Simulation summary

r²SCAN run on low-density amorphous structure of InGaZnO4 at 4.75 grams per cubic centimetre, In atom (with a share of the trapped electrons; neighbours O at 2.12, 2.13, 2.25, 2.28 and 2.37 Å; nearest metal In at 2.80 Å; 2.38 Å from the defect) at an O vacancy with one H 3.0 Å away (charge -1; as H on metal; the missing O was bonded to 2 In and 1 Zn; the metals nearest to the vacant site are In at 1.4 Å, In at 2.4 Å, Zn at 2.6 Å, Ga at 3.1 Å and In at 3.7 Å) (remark: such values missed their lab check, which had only other elements; a learned potential made the glass; metals trap two of the electrons, and in HSE06 such forms are almost never as stable as charge +1) finished: QCC C_Q for In-115 = 213 MHz, asymmetry parameter η of the electric field gradient tensor = 0.59
LAK on r2SCAN geometries run on amorphous indium gallium zinc oxide with an atomic ratio of In:Ga:Zn = 3:1:1, In atom (bonded to 6 O; 3.97 Å from the defect) at an O vacancy (charge +2; the missing O was bonded to 4 In; nearest metals In at 2.2 Å, In at 2.4 Å, In at 2.5 Å, In at 2.8 Å and Zn at 3.3 Å) (remark: such values missed their lab check, which had only other elements; a learned potential made the glass; includes a lasting rearrangement of the glass) finished: QCC C_Q for In-115 = 97 MHz
LAK on r2SCAN geometries run on In2O3 in the amorphous phase, In atom (bonded to 5 O; 3.52 Å from the defect) at an O vacancy holding one H (charge +1; as H on metal; the missing O was bonded to 4 In; nearest metals In at 2.3 Å, In at 2.4 Å, In at 2.5 Å, In at 2.5 Å and In at 3.0 Å) (remark: such values missed their lab check, which had only other elements; a learned potential made the glass) finished: QCC C_Q for In-115 = 168 MHz
LAK on r2SCAN geometries run on a-In-Zn-O (cation ratio In:Zn = 5:1), In atom (bonded to 5 O at 2.07 to 2.15 Å), defect-free, quenched sample 3 (remark: such values missed their lab check, which had only other elements; a learned potential made the glass) finished: QCC C_Q for In-115 = 190 MHz
HSE06 on r2SCAN geometries run on amorphous indium gallium zinc oxide with an atomic ratio of In:Ga:Zn = 1:4:1, In atom (bonded to 6 O; 3.27 Å from the defect) at an O vacancy holding two H (charge +2; as one H on metal and a hydroxyl; the missing O was bonded to 1 In, 1 Ga and 2 Zn; nearest metals Zn at 1.9 Å, Zn at 2.0 Å, Ga at 2.2 Å, In at 2.4 Å and Ga at 3.5 Å) (remark: such values missed their lab check, which had only other elements; a learned potential made the glass; the structure isn't a minimum in HSE06; the sign means little, as η is near 1) finished: QCC C_Q for In-115 = 250 MHz
r2SCAN with semicore states run on a-In-Ga-O (cation ratio In:Ga = 1:5), In atom (bonded to 6 O at 2.04 to 2.46 Å), defect-free, quenched sample 4 (remark: such values missed their lab check, which had only other elements; a learned potential made the glass) finished: QCC C_Q for In-115 = -290 MHz
HSE06 on r2SCAN geometries run on amorphous indium gallium zinc oxide with an atomic ratio of In:Ga:Zn = 4:1:1, In atom (with a share of the trapped electrons; neighbours O at 2.10, 2.14 and 2.15 Å; nearest metal Zn at 2.63 Å; 2.47 Å from the defect) at interstitial H (charge -1; as a hydroxyl; nearest metals Zn at 2.4 Å, In at 2.5 Å, Zn at 2.7 Å, In at 2.8 Å and In at 3.0 Å) (remark: such values missed their lab check, which had only other elements; a learned potential made the glass; it may ionize in a larger cell; metals trap two of the electrons, and in HSE06 such forms are almost never as stable as charge +1) finished: QCC C_Q for In-115 = -359 MHz, asymmetry parameter η of the electric field gradient tensor = 0.33
LAK on r2SCAN geometries run on amorphous In-Ga-Zn oxide (In:Ga:Zn = 3:2:1), In atom (bonded to 6 O at 2.10 to 2.43 Å), defect-free, quenched sample 7 (remark: such values missed their lab check, which had only other elements; a learned potential made the glass) finished: QCC C_Q for In-115 = 288 MHz
LAK on r2SCAN geometries run on amorphous indium gallium zinc oxide with an atomic ratio of In:Ga:Zn = 2:3:1, In atom (bonded to 5 O; 3.96 Å from the defect) at an O vacancy holding one H (charge +1; as H on metal; the missing O was bonded to 3 In and 1 Ga; nearest metals In at 2.3 Å, In at 2.4 Å, Ga at 2.4 Å, In at 2.5 Å and Ga at 2.8 Å) (remark: such values missed their lab check, which had only other elements; a learned potential made the glass) finished: QCC C_Q for In-115 = 186 MHz
r²SCAN run on amorphous In-Ga oxide (In:Ga = 1:1), In atom (bonded to 5 O; to 6 O without the defect; 2.53 Å from the defect) at an O vacancy (charge +2; the missing O was bonded to 3 In and 1 Ga; nearest metals In at 2.4 Å, In at 2.5 Å, Ga at 2.7 Å, In at 2.7 Å and Ga at 3.2 Å) (remark: such values missed their lab check, which had only other elements; a learned potential made the glass; the structure isn't a minimum in HSE06) finished: QCC C_Q for In-115 = 279 MHz, asymmetry parameter η of the electric field gradient tensor = 0.12
LAK on r2SCAN geometries run on a-In-Zn-O (cation ratio In:Zn = 1:2), In atom (bonded to 5 O at 2.10 to 2.20 Å), defect-free, quenched sample 6 (remark: such values missed their lab check, which had only other elements; a learned potential made the glass; the sign means little, as η is near 1) finished: QCC C_Q for In-115 = 96 MHz
r2SCAN with semicore states run on amorphous In-Zn oxide (In:Zn = 2:1), In atom (bonded to 5 O at 2.05 to 2.34 Å), defect-free, quenched sample 8 (remark: such values missed their lab check, which had only other elements; a learned potential made the glass) finished: QCC C_Q for In-115 = -265 MHz
r²SCAN run on amorphous In-Ga-Zn oxide (In:Ga:Zn = 10:1:1), In atom (bonded to 5 O; 3.01 Å from the defect) at an O vacancy holding one H (charge -1; as H on metal; the missing O was bonded to 3 In and 1 Ga; nearest metals In at 1.8 Å, Ga at 1.9 Å, In at 2.4 Å, In at 2.8 Å and In at 3.4 Å) (remark: such values missed their lab check, which had only other elements; a learned potential made the glass; it may ionize in a larger cell; metals trap two of the electrons, and in HSE06 such forms are almost never as stable as charge +1) finished: QCC C_Q for In-115 = -165 MHz, asymmetry parameter η of the electric field gradient tensor = 0.70
LAK on r2SCAN geometries run on a-In-Ga-O (cation ratio In:Ga = 2:1), In atom (bonded to 6 O at 2.04 to 2.48 Å), defect-free, quenched sample 8 (remark: such values missed their lab check, which had only other elements; a learned potential made the glass) finished: QCC C_Q for In-115 = -187 MHz
LAK on r2SCAN geometries run on amorphous In-Ga oxide (In:Ga = 3:1), In atom (neighbours O at 2.08, 2.14, 2.19, 2.22, 2.22 and 2.23 Å; nearest metal In at 3.15 Å; 2.58 Å from the defect) at interstitial H (charge +1; as a hydroxyl; nearest metals In at 2.6 Å, In at 2.6 Å, In at 2.6 Å, In at 2.8 Å and In at 3.2 Å) (remark: such values missed their lab check, which had only other elements; a learned potential made the glass; includes a lasting rearrangement of the glass) finished: QCC C_Q for In-115 = -116 MHz, asymmetry parameter η of the electric field gradient tensor = 0.87
r2SCAN with semicore states run on a-In-Zn-O (cation ratio In:Zn = 1:5), In atom (bonded to 5 O at 2.09 to 2.18 Å), defect-free, quenched sample 5 (remark: such values missed their lab check, which had only other elements; a learned potential made the glass) finished: QCC C_Q for In-115 = 232 MHz
LAK on r2SCAN geometries run on amorphous In-Zn oxide (In:Zn = 1:3), In atom (neighbours O at 2.01, 2.02, 2.09 and 2.16 Å; nearest metal Zn at 2.98 Å; 2.45 Å from the defect) at an O vacancy (charge +2; the missing O was bonded to 2 In and 2 Zn; nearest metals In at 2.4 Å, In at 2.5 Å, Zn at 2.5 Å, Zn at 2.9 Å and Zn at 2.9 Å) (remark: such values missed their lab check, which had only other elements; a learned potential made the glass) finished: QCC C_Q for In-115 = 329 MHz, asymmetry parameter η of the electric field gradient tensor = 0.65
r²SCAN run on amorphous In-Ga oxide (In:Ga = 1:2), In atom (bonded to 5 O; 3.59 Å from the defect) at an O vacancy (charge +2; the missing O was bonded to 2 Ga; nearest metals Ga at 2.2 Å, Ga at 2.7 Å, Ga at 2.9 Å, In at 3.4 Å and In at 3.5 Å) (remark: such values missed their lab check, which had only other elements; a learned potential made the glass; the sign means little, as η is near 1) finished: QCC C_Q for In-115 = 202 MHz, asymmetry parameter η of the electric field gradient tensor = 0.90
LAK on r2SCAN geometries run on amorphous indium gallium zinc oxide with an atomic ratio of In:Ga:Zn = 5:1:6, In atom (bonded to 4 O; to 5 O without the defect; 2.48 Å from the defect) at an O vacancy holding two H (charge 0; as one H on metal and a hydroxyl; the missing O was bonded to 2 In and 1 Ga; nearest metals Ga at 1.9 Å, In at 2.3 Å, In at 2.5 Å, Zn at 3.2 Å and Zn at 3.8 Å) (remark: such values missed their lab check, which had only other elements; a learned potential made the glass; it may ionize in a larger cell) finished: QCC C_Q for In-115 = -358 MHz
r²SCAN run on amorphous indium gallium zinc oxide with an atomic ratio of In:Ga:Zn = 3:1:2, In atom (bonded to 6 O; 3.22 Å from the defect) at an O vacancy with one H 3.3 Å away (charge -1; as H on metal; the missing O was bonded to 3 In and 1 Zn; the metals nearest to the vacant site are In at 1.7 Å, In at 2.1 Å, In at 2.5 Å, In at 2.7 Å and Zn at 3.7 Å) (remark: such values missed their lab check, which had only other elements; a learned potential made the glass; it may ionize in a larger cell; metals trap two of the electrons, and in HSE06 such forms are almost never as stable as charge +1) finished: QCC C_Q for In-115 = 174 MHz, asymmetry parameter η of the electric field gradient tensor = 0.64
r²SCAN run on a-In-Zn-O (cation ratio In:Zn = 1:1), In atom (bonded to 6 O; 3.16 Å from the defect) at interstitial H (charge -1; as H on metal; nearest metals Zn at 1.6 Å, Zn at 1.6 Å, In at 2.9 Å, In at 2.9 Å and In at 3.2 Å) (remark: such values missed their lab check, which had only other elements; a learned potential made the glass; usually not the lowest form at this charge; includes a lasting rearrangement of the glass) finished: QCC C_Q for In-115 = -154 MHz, asymmetry parameter η of the electric field gradient tensor = 0.64
LAK on r2SCAN geometries run on amorphous In-Ga-Zn oxide (In:Ga:Zn = 1:3:2), In atom (bonded to 4 O and 1 H; to 6 O without the defect; 1.91 Å from the defect) at interstitial H (charge -1; as H on metal; nearest metals Ga at 1.8 Å, In at 1.9 Å, Ga at 3.1 Å, Ga at 3.3 Å and Ga at 3.3 Å) (remark: such values missed their lab check, which had only other elements; a learned potential made the glass; usually not the lowest form at this charge; includes a lasting rearrangement of the glass) finished: QCC C_Q for In-115 = -270 MHz
LAK on r2SCAN geometries run on amorphous indium gallium zinc oxide with an atomic ratio of In:Ga:Zn = 2:1:2, In atom (bonded to 5 O at 2.05 to 2.36 Å), defect-free, quenched sample 5 (remark: such values missed their lab check, which had only other elements; a learned potential made the glass) finished: QCC C_Q for In-115 = 198 MHz
HSE06 on r2SCAN geometries run on amorphous indium gallium zinc oxide with an atomic ratio of In:Ga:Zn = 2:1:1, In atom (bonded to 6 O; 2.45 Å from the defect) at interstitial H (charge +1; as a hydroxyl; nearest metals In at 2.5 Å, In at 2.5 Å, Ga at 2.5 Å, Ga at 2.5 Å and In at 2.9 Å) (remark: such values missed their lab check, which had only other elements; a learned potential made the glass) finished: QCC C_Q for In-115 = -122 MHz
LAK on r2SCAN geometries run on amorphous In-Ga-Zn oxide (In:Ga:Zn = 5:1:3), In atom (bonded to 5 O at 2.07 to 2.29 Å) (the lower in coupling of 2 such), defect-free, quenched sample 6 (remark: such values missed their lab check, which had only other elements; a learned potential made the glass) finished: QCC C_Q for In-115 = -200 MHz